{"compound": "reactant-side complex (gas-phase ligand exchange, HfH(CH3O)3 + BH3 → HfH2(CH3O)2 + BH2OCH3)", "system": "spin multiplicity 1", "method": "ωB97X-D3(BJ)", "scissile Hf–O bond distance [Å]": 1.92, "Mayer bond order for the hafnium–oxygen bond that undergoes cleavage in the reaction": 1.05, "scissile B–H bond distance [Å]": 1.25, "Mayer bond order for the boron–hydrogen bond that undergoes cleavage in the reaction": 0.73, "r(Hf–H) for the bond made in the reaction [Å]": 2.19, "Hf–H Mayer BO (bond made in the reaction)": 0.23}
{"compound": "reaction intermediate for Hf–O bond cleavage by H2PO4⁻ in the HfO2 cluster model Hf(OH)3-OHf(OH)3 in aqueous solution", "system": "3 further explicit waters, etchant at 1 mol/L, a path on which the metal first binds the new group; at this point: with the bond whole and a new group other than water on the metal", "method": "B3LYP-D4/C-PCM", "Hf-O bond distance (bond to the leaving group) [Å]": 2.199}